fluorine substituting for oxygen in amorphous InGaZnO$_{4}$ generated with a cooling rate of 3 K/ps, O site originally coordinated by Ga (1.82 Å), Zn (1.91 Å) and In (2.07 Å), E$_{F}$ at the CBM, referenced to ½F$_{2}$ and ½O$_{2}$ by HISS (remark: a learned potential made the glass; not checked against measurements; one site in one model) → formation energy of the defect in the +1 charge state 0.24 eV
a vacancy of O at the 180° domain wall on (010) in polar orthorhombic (Pca21) HfO2, with the tetragonal pattern reversed and the polar layers in register, which is locally Pbca, charge +2, defect at (0.25, 0.25, 0.25) of the non-polar parent's cell, 4-fold O site, one defect per 53 Å² of wall by r2SCAN on r2SCAN+rVV10 geometries (remark: not checked against measurements; uncorrected for its images' field, which can attract the wall) → defect-to-DW binding energy (positive means attraction) -0.003 eV, defect energy offset between the two domains, magnitude 0.001 eV
HfF$_{4}$ (amorphous), reaction Hf* + F* + Zn(C2H5)2(g) → Hf(C2H5)* + ZnF(C2H5)(g) at a top Hf atom (originally bonded to 6 F), in-plane supercell area: 1.39 nm2 by r2SCAN+rVV10 (remark: not checked against measurements; one site of one small amorphous model) → ligand uptake energy (negative = exothermic) 1.07 eV
amorphous Ga2O3, Ga atom (bonded to 4 O; 2.48 Å from the defect) at interstitial H (charge -1; as a hydroxyl; nearest metals Ga at 2.5 Å, Ga at 2.5 Å, Ga at 2.8 Å, Ga at 3.0 Å and Ga at 3.0 Å) by LAK on r2SCAN geometries (remark: such values missed their lab check; a learned potential made the glass; metals trap two of the electrons, and in HSE06 such forms are almost never as stable as charge +1; includes a lasting rearrangement of the glass) → ⁷¹Ga C_Q -11.7 MHz